DFT results

compound, space group, functional, remark, energy relative to the composition-weighted average of VP and VAs in their P63/mmc forms [meV atom⁻¹]
V₆As₅P, #189, LAK, doubtful: it includes the strain energy of another functional's geometry, 4.097